InGaZnO₄ quenched into the amorphous state at 3 K ps⁻¹, O atom (bonded to 1 In, 1 Ga and 2 Zn; 3.82 Å from the defect) at interstitial H (charge -1; as H on metal; nearest metals Ga at 1.6 Å, Zn at 1.8 Å, Zn at 2.5 Å, Ga at 2.6 Å and Zn at 2.7 Å) | r²SCAN (remark: such values missed their lab check; a learned potential made the glass; usually not the lowest form at this charge) | ¹⁷O quadrupolar coupling constant C_Q: 3.06 MHz | quadrupole asymmetry parameter η: 0.13
the product complex of the gas-phase reaction Ti(N(CH3)2)4 + cyclo[NHSiH2NHSiH2] → Ti(cyclo[NSiH2NHSiH2])(N(CH3)2)3 + HN(CH3)2, singlet; second reactant: a molecular model of a silazane ring of two Si; surface modeled: silicon nitride | ωB97M-V//ωB97X-D3(BJ) (remark: not checked against measurements; a structure keeps a stray imaginary mode) | enthalpy change from the free reactants at 298 K: -70.3 kJ mol⁻¹
amorphous 5:1:3 indium-gallium-zinc oxide, O atom (bonded to 2 In and 2 Ga at 1.86 to 2.20 Å), pristine structure from quench run 3 | LAK on r²SCAN geometries (remark: such values missed their lab check; a learned potential made the glass; the sign means little, as η is near 1) | ¹⁷O quadrupolar coupling constant C_Q: 2.30 MHz
aqueous cleavage of the Hf-N bond of Hf(NH2)3-NHHf(NH2)3 (a cluster model of a nitrogen-rich nitride of Hf) by acid hydrolysis with H3O⁺, hydrolytic pathway, 1 M etchant, 3 added explicit waters | ωB97M-V/SMD//B3LYP-D4 (remark: this method missed its lab check; the change with temperature is unreliable; the metal has fewer neighbors than in many solids, so may react far more easily than its film; the metal may hold too few waters; ωB97M-V's barriers on metals are below measured ones; forms with a further bridge, which can be much lower, were left out) | maximum Gibbs energy rise from the reactants or any minimum to a later transition state at 80 °C: 34.7 kJ mol⁻¹ | log10 of the pseudo-first-order Eyring rate constant per bond in s⁻¹ at 80 °C and 1 mol/L etchant: 7.7 | maximum Gibbs energy rise from the reactants or any minimum to a later transition state at 160 °C: 33.2 kJ mol⁻¹ | log10 of the pseudo-first-order Eyring rate constant per bond in s⁻¹ at 160 °C and 1 mol/L etchant: 9.0
surface reaction cyclo[CH₂CH₂CH₂CHCH](ads) → cyclo[CH₂CH₂CHCHCH](ads) + H(ads) on Rh(111) | RPBE//rev-vdW-DF2 | activation barrier relative to the adsorbed reactant: 0.62 eV | apparent activation barrier, referenced to the gas-phase reactant: 0.47 eV
the reaction SiH* → H* + Si* on Mo(110) precovered with 10.7 O per nm², 1.12 nm² cell | harmonic transition-state theory on rev-vdW-DF2 (remark: this method missed its lab check on clean surfaces' barriers; the layer rearranges into a lower form than its reference; the layer has a lower arrangement that the search missed; the barrier may be far too high, as the path may not begin at the reactant's lowest pose; the layer rearranges into a higher form than its reference, and a lower one may exist; the saddle is mainly another motion than the bond's breaking) | log10 of the reverse reaction rate per site in s⁻¹ at unit coverages and 300 °C: 9.6
the gas-phase dissociative electron attachment e⁻ + BCl3(AsH3) → BCl3⁻ + AsH3 | CCSD(T)//ωB97X-D3(BJ) (remark: not checked against measurements) | 0 K thermochemical threshold energy: -0.57 eV
O vacancy with 2 Al in place of 2 Hf beside it near the interface of monoclinic HfO2(001) on amorphous SiO2, 0.7 Å inside the m-HfO₂ layer, measured from interface 1 | HSE06 (remark: one site in one model) | spin-only total magnetic moment of the supercell, charge state +1: 1 μ_B | largest Hirshfeld atomic magnetic moment, on O, in charge state +1: 0.70 μ_B
amorphous 3:1:1 indium-gallium-zinc oxide, O atom (bonded to 4 In; 3.77 Å from the defect) at interstitial H (charge +1; as a hydroxyl; nearest metals Ga at 2.5 Å, Zn at 2.6 Å, In at 2.7 Å, In at 2.9 Å and In at 3.1 Å) | LAK on r²SCAN geometries (remark: such values missed their lab check; a learned potential made the glass) | ¹⁷O quadrupolar coupling constant C_Q: -2.29 MHz
Si_ad on Si-terminated RhSi(001) (MnP type), most stable termination, unreconstructed | r²SCAN + transition-state theory with r²SCAN vibrations (remark: this method missed its lab check on pure metals' adatoms; its lowest form is Si vacancy plus 2 × Si adatom; a lower form of the defect may exist; this ideal face wouldn't be stable in equilibrium) | log₁₀(D_∥ / cm² s⁻¹) of the defect at 300 °C, parallel to [010]: -10.2
dissociation of adsorbed HCO into adsorbed CO and H on the Al/Rh-terminated RhAl(110) surface | r²SCAN+rVV10//rev-vdW-DF2 (remark: not checked against measurements) | energy of reaction with all species adsorbed separately: -1.11 eV
4H-silicon carbide, oxygen atom occupying a carbon lattice site, Wyckoff position 2b, coordinated by 4 Si at an average distance of 1.88 Å, chemical potentials referenced to the elemental phases (Δμ_i = 0) | HSE06 (remark: not checked against measurements) | midgap formation energy: -1.03 eV | lowest-formation-energy charge state at midgap: 2 e | energy of formation for net charge +2 with the electron chemical potential at the VBM: -4.17 eV | energy of formation for net charge +1 with the electron chemical potential at the VBM: -2.05 eV | energy of formation for net charge 0 with the electron chemical potential at the VBM: 0.45 eV
Nb grown pseudomorphically on the clean MgO(100) surface, 2 ML thick | r²SCAN+rVV10 | work function, φ: 4.28 eV | nearest-neighbor distance from the first layer to substrate O: 2.39 Å | Bader atomic charge averaged over the first layer: 0.04 e | absolute Hirshfeld spin moment per atom of the top layer: 0.00 μ_B | d-band centre of the outermost atomic layer, referenced to the Fermi energy: 0.69 eV
gas-phase ion-pair formation e⁻ + Te(NMe2)2 → Te(NMe2)⁺ + NMe2⁻ + e⁻ | CCSD(T)//ωB97X-D3(BJ) (remark: not checked against measurements) | 0 K thermochemical threshold energy: 8.68 eV
fluorinated (111) facet of bixbyite In₂O₃ carrying 3.4 F per square nanometre, reaction In* + F* + H(Me2amd)(g) → In(Me2amd)* + HF(g) (Me2amd = N,N'-dimethylacetamidinate) at a top In atom (originally bonded to 3 O and 3 F), 1.78 nm² supercell | RPBE//r²SCAN+rVV10 (remark: not checked against measurements; a state may be metastable) | ligand uptake energy (negative = exothermic): 1.24 eV
amorphous Al₂O₃ with 7.2 OH per 100 Å² of surface, reaction O-H* + MoCl5 → O-MoCl4* + HCl at a full inhibitor layer of dichlorodimethylsilane (bound by SiMe2Cl2 + H* → SiC2H6Cl* + HCl; 3.6 per nm²), less one molecule per cell,, surface cell area 1.11 nm², p = 10 Pa | transition-state theory on HSE06-D3(BJ)//r²SCAN+rVV10 (remark: not checked against measurements; one patch of a glass that a learned potential made; the slab has a lower form; with estimated vibrations) | log10 of the net rate per site in s⁻¹ at 250 °C, ignoring competing reactions: -4.4 | log10 of the net rate per site in s⁻¹ at 400 °C, ignoring competing reactions: -3.6 | log10 of the net rate per site in s⁻¹ at 550 °C, ignoring competing reactions: -3.1